According to HSE06 on r²SCAN geometries, an O atom (bonded to 1 In and 2 Ga; 2.83 Å from the defect) at an O vacancy (charge 0; the missing O was bonded to 3 In and 1 Ga; nearest metals In at 1.5 Å, In at 2.1 Å, Ga at 2.5 Å, In at 2.8 Å and Ga at 3.5 Å) in InGaZnO4 with an amorphous structure (remark: such values missed their lab check; a learned potential made the glass) has an oxygen-17 quadrupolar coupling C_Q of 5.40 MHz.

According to RPBE//r²SCAN+rVV10, the etch step HBr(g) → Br (on 1 Ti) + H (on 1 N) (HBr splitting its H-Br bond, starting over Ti and N) on TiN(100) at zero adsorbate coverage (surface area of 1.16 nm² per cell) (remark: not checked against measurements; its electronic state is in doubt) has a reaction energy from the separated reactants to the product of -0.87 eV.

At the LC-ωPBE-D3(BJ)/SMD//B3LYP-D4 level, the aqueous cleavage of the Sc-O bond of Sc(OH)F(H2O)-OSc(OH)2(H2O) (a cluster model of Sc2O3) by water (3 further explicit waters, in pure water, hydrolysis) (remark: this method missed its lab check; the change with temperature is unreliable; the metal has fewer neighbors than in many solids, so may react far more easily than its film; the metal may hold too few waters; ωB97M-V's barriers on metals are below measured ones; forms with a further bridge, which can be much lower, were left out) shows a log10 of the per-bond transition state theory rate in s⁻¹ at 80 °C in pure H2O of 6.5 and a log10 of the per-bond transition state theory rate in s⁻¹ at 160 °C in pure H2O of 7.6.

At the transition-state theory on rev-vdW-DF2//r²SCAN+rVV10 level, the reaction Si2H6 → SiH2(SiH3)* + H* (opening one of the surface's Si-O bonds) on SiO2 (amorphous, dried, strained exposed Si, 1.4 free OH/nm²) (1.45 nm² surface unit cell, gas-phase pressure of 10 Pa) (remark: this method missed its lab check on sticking probabilities; a lower, reacted state exists; one patch of a glass that a learned potential made; the product can fall back, so it assumes a further step that takes 1 s; the slab has a lower form) shows a common logarithm of the net per-site reaction rate in s⁻¹ at 150 °C, competition from other reactions ignored of -1.1, a common logarithm of the net per-site reaction rate in s⁻¹ at 250 °C, competition from other reactions ignored of -1.0, a common logarithm of the net per-site reaction rate in s⁻¹ at 350 °C, competition from other reactions ignored of -1.5 and a common logarithm of the net per-site reaction rate in s⁻¹ at 450 °C, competition from other reactions ignored of -2.8.

According to HISS, Ir in an interstitial position (Ir_i) in GaN (total spin moment of 0 μB in the +3 charge state and 1 μB in the +2 charge state, with a metastable structure in the +2 charge state) (remark: one charge is never the lowest (negative U); such values missed their lab check) has a spectral width of the emission at T = 0 K (h⁺ capture, initial q = +2) of 0.49 eV.

According to DFT-HSE06, P on the Cu site (P_Cu) in Cu2O (space group Pn-3m, #224) (remark: spin-orbit coupling matters here, and is left out) has a (−/+) charge transition level above the VBM of 1.04 eV, a (−/+) charge transition level below the CBM of 0.99 eV, a (2−/−) charge transition level above the VBM of 1.50 eV and a (2−/−) charge transition level below the CBM of 0.53 eV.

At the harmonic transition-state theory on rev-vdW-DF2 level, the reaction Zn(Me-amd)* → Zn* + Me-amd* on Rh(111) (Me-amd: N,N'-dimethylacetamidinate) (remark: this method missed its lab check on barriers) shows a log10(k_f/s⁻¹) at 200 °C of 12.5, a log10(k_f/s⁻¹) at 300 °C of 12.5, a log10(k_f/s⁻¹) at 400 °C of 12.5 and a log10 of the reverse rate coefficient in s⁻¹ per surface site at 300 °C, for unit coverages of the reacting species of 9.5.

At the r²SCAN+rVV10 level, the reaction MoO2Cl2 → MoO2Cl* + Cl* at a full inhibitor layer of 3-hexyne (bound by hexyne → C6H9* + ½ H2; 3.3 per nm²), less one molecule per cell, on clean Mo(110) (A = 1.54 nm² per cell) (remark: an unconfirmed saddle) shows a shorter reacting Mo–Cl bond distance at the saddle point of 2.94 Å, a longer of the two Mo-Cl distances involved in the reaction at the transition state of 3.02 Å and a d(Mo–Mo) of the reacting atoms at the TS of 2.71 Å.

At the r²SCAN+rVV10 level, H2Se adsorbed on bare Cu(111) (coverage 1.14 per nm², intact) shows a surface deformation energy of 0.04 eV, a distortion energy of the adsorbate, E_dist,ads of 0.00 eV, an adsorbate-slab interaction energy, excluding deformation energies of -0.68 eV, a non-local van der Waals contribution to the adsorption energy of -0.22 eV, an adsorption ΔZPE of 0.04 eV and a highest harmonic wavenumber of the adsorbate of 2343 cm-1.

At the rev-vdW-DF2 level, CoF2 on Co/Si-terminated CoSi(100) (remark: this method missed its lab check on binding energies; some starts fell apart, so it may be short-lived) shows a ΔG of adsorption at 200 °C and a pressure of 10 Pa, harmonic adsorbate model of -1.78 eV, a ΔG of adsorption at 300 °C and a pressure of 10 Pa, harmonic adsorbate model of -1.51 eV and a ΔG of adsorption at 400 °C and a pressure of 10 Pa, harmonic adsorbate model of -1.25 eV.

According to RPBE//rev-vdW-DF2, the reaction Ir(acac)3* → Ir(CH3C(O)CC(CH3)O)(acac)2* + H* on Ir(111) precovered with 15.5 Si per nm² (1.61 nm² cell, acac: acetylacetonate) (remark: the reactant is unbound in this method, so this means little) has a barrier height from the adsorbed reactant to the transition state of 2.72 eV.

At the PBEsol at r²SCAN's lattice level, F on C's site next to a vacancy of Si in 4H-SiC (space group P63mc) (4H polytype, charge -1, Cs symmetry, atom: the defect's F, with 3 Si as neighbours) shows an Einstein frequency along the stiffest axis (all other atoms fixed) of 283 cm-1.

At the optB88-vdW//r²SCAN+rVV10 level, the reaction PhSH → SPh* + H* (by S-H scission, opening one of the surface's Si-N bonds; PhSH = benzenethiol) on NH2/NH-terminated amorphous Si3N4 (4.3 NH2/nm², 4.3 NH/nm²) (A = 1.16 nm² per cell) (remark: r2SCAN+rVV10 missed its lab check on barriers; a lower path may exist; its edge-sharing tetrahedra may be unusually reactive; one patch of a glass that a learned potential made; the slab has a lower form) shows an E_TS − E_IS, with the adsorbed state as initial state (IS) of 0.70 eV and an E_TS relative to the separated reactants of -0.20 eV.

At the ωB97M-V/SMD//B3LYP-D4 with no outer waters level, the aqueous species Ca(C2H4O7P2)(H2O)4²⁻ (distorted pentagonal bipyramidal, singlet, ligand bound by 3 phosphoryl O, protonated at alcohol O; ligand, in any protonation state: 1-hydroxyethane-1,1-diphosphonate) shows an energy of the highest occupied molecular orbital of -8.637 eV, a lowest virtual orbital energy ε_L (possibly a diffuse state) of 0.624 eV, a gas-to-solution transfer energy (continuum solvent model) of -1101.0 kJ/mol and a dipole moment relative to the centre of mass of 28.92 D.

According to r²SCAN+rVV10, the reaction Si-C + NH3 → Si-NH2 + H-C of one molecule with one Si-C bond in a-SiBCN containing 8 at.% H (Si28B24N54C8H10 cell) (at one 1.77 Å bond picked for a low transition state and for a low product, with the attacked Si bonded to 2 N and 1 C, and the leaving C to 1 B and 2 Si at angles of 110° and 117° to the bond, in the product) (remark: the glass is a bond-switching model; other bonds change too; the attacked bond doesn't fully break) has a q_Bader(attacked Si) of 3.00 e, a Bader charge q(C) of the leaving atom of -2.07 e, a Bader charge of the nitrogen from the molecule of -1.67 e and a QTAIM charge of the transferred H atom of 0.04 e.

According to RPBE, a vanadium adatom on cobalt (0001) (remark: the same calculation in r2SCAN+rVV10 missed its lab check on metal adatoms; functionals disagree on its spin) has an adatom binding energy relative to the free atom (negative = bound) of -3.916 eV.